DFT results

We ran RPBE//rev-vdW-DF2 on decomposition of surface-bound CCC to surface C2 and a C adatom on Si-terminated tetragonal MoSi2(112) (remark: not checked against measurements; the surface itself rearranges) and found that its reaction energy (each species adsorbed separately) is 1.15 eV.
When the H-transfer step from adsorbed CH3CH2OH to the Mo(110) surface, CH3CH2OH* → CH2CH2OH* + H* is calculated with rev-vdW-DF2 (remark: not checked against measurements), the reaction energy (each species adsorbed separately) is -0.55 eV.
When the reaction O-H* + Si3H8 → O-SiH2(SiH3)* + SiH4 on amorphous Al2O3 with 7.2 OH/nm² (1.11 nm² cell) is calculated with HSE06-D3(BJ)//r²SCAN+rVV10 (remark: not checked against measurements; one patch of a glass that a learned potential made; other bonds change too; the slab has a lower form), the reaction energy (from the separated reactants to the adsorbed products) is -1.78 eV, the reaction energy (from the separated reactants to the separated products) is -1.37 eV and the desorption energy of the gaseous product is 0.41 eV.
We ran rev-vdW-DF2 on SiF3I_ads → SiF3_ads + I_ads on silicon-terminated TiSi2(111) with the C54 structure (remark: not checked against measurements) and found that its reaction energy (each species adsorbed separately) is -0.95 eV.
We ran ωB97M-V//r²SCAN+rVV10 on the reaction BuPO3H2 → PC4H11O3(H)* (in which the surface's O-H bond parts, with what it took from the surface in brackets; BuPO3H2 = butylphosphonic acid) on amorphous WO3 with 4.1 OH per nm² (a model of tungsten's native oxide) (1.46 nm² cell) (remark: not checked against measurements; one patch of a glass that a learned potential made) and found that its reaction energy (from the separated reactants to the adsorbed products) is -1.56 eV.
We ran HSE06-D3(BJ)//r²SCAN+rVV10 on the reaction Mo(CO)6 → Mo(CO)5* + CO on amorphous TiO2 with 4.1 OH/nm² (1.46 nm² cell) (remark: not checked against measurements; one patch of a glass that a learned potential made) and found that its reaction energy (from the separated reactants to the adsorbed products) is -0.15 eV, its reaction energy (from the separated reactants to the separated products) is 0.10 eV and its desorption energy of the gaseous product is 0.24 eV.
We ran optB88-vdW//rev-vdW-DF2 on splitting of chemisorbed Al(CH3)2Cl2 into adsorbed Al(CH3)2Cl and a chlorine adatom on Al-terminated Al3Ta(110) (remark: this method puts whole depositions too far uphill) and found that its reaction energy (each species adsorbed separately) is -0.07 eV.
When breakdown of CH3N(CH)CH2 already adsorbed on Al/Ir-terminated IrAl(110) into CH3NCH* and CH2* is calculated with RPBE//rev-vdW-DF2 (remark: not checked against measurements), the reaction energy (each species adsorbed separately) is 0.44 eV.
We ran rev-vdW-DF2//r²SCAN+rVV10 on the etch step HBr(g) → Br (on 1 Hf) + H (on 1 O) (HBr splitting its H-Br bond, starting over Hf and O) on clean (-111)-oriented slab of monoclinic HfO2 (1.31 nm² cell) (remark: not checked against measurements) and found that its reaction energy (from the separated reactants to the product) is -1.93 eV.
We ran optB88-vdW//r²SCAN+rVV10 on the reaction Mo(NtBu)2(NMe2)2 → Mo(NtBu)2(NMe2)* + NMe2* (with further changes of bonds; Mo(NtBu)2(NMe2)2 = bis(tert-butylimido)bis(dimethylamido)molybdenum) on Cu2O(100) with bridging OH at an areal density of 5.6/nm², standing in for copper's native oxide (1.43 nm² cell) (remark: not checked against measurements; other bonds change too) and found that its reaction energy (from the separated reactants to the adsorbed products, with the surface annealed) is -1.89 eV.
When the transfer of one H atom from adsorbed cyclo[CH2CH2CHCHCH] to the Al-terminated (100) face of RuAl to leave adsorbed CpH is calculated with rev-vdW-DF2 (remark: not checked against measurements), the reaction energy (each species adsorbed separately) is 0.11 eV.
We ran ωB97M-V//r²SCAN+rVV10 on the reaction N-H* + SiMe3(NMe2) → N-SiMe3* + HNMe2 (SiMe3(NMe2) = (dimethylamino)trimethylsilane) on β-phase Si3N4 (0001) facet with areal densities [Si-H] = 6.0 nm⁻² and [NH] = 6.0 nm⁻² (1.50 nm² cell) (remark: not checked against measurements) and found that its reaction energy (from the separated reactants to the adsorbed products) is -0.21 eV, its reaction energy (from the separated reactants to the separated products) is 0.15 eV and its desorption energy of the gaseous product is 0.36 eV.
We ran rev-vdW-DF2 on the elementary step Ir(CO)2* + * → Ir(CO)* + CO* on Ir(111) (remark: this method puts whole depositions too far uphill) and found that its reaction energy (each species adsorbed separately) is -0.04 eV.
When the reaction NiCp(NO)* + H* → Ni(NO)* + CpH* on Si-terminated NiSi2(111) is calculated with optB88-vdW//rev-vdW-DF2 (remark: this method puts whole depositions too far uphill), the reaction energy (each species adsorbed separately) is -0.16 eV.
When the elementary step CNH2* → CNH* + H* on the Si-terminated (011) surface of PtSi (axes b < a < c) is calculated with rev-vdW-DF2 (remark: not checked against measurements; the surface itself rearranges), the reaction energy (each species adsorbed separately) is 0.05 eV.
We ran RPBE//r²SCAN+rVV10 on the reaction H* + H* → H2(g) (recombinative desorption) at two bonded surface atoms (Ga-H and N-H) on otherwise clean In0.25Ga0.75N(10-10) (1.39 nm² cell) (remark: not checked against measurements; one random arrangement of the alloy) and found that its reaction energy (to the separated products) is 1.53 eV, its reaction energy (to the adsorbed products, before desorption) is 1.58 eV and its desorption energy of the gaseous product is -0.05 eV.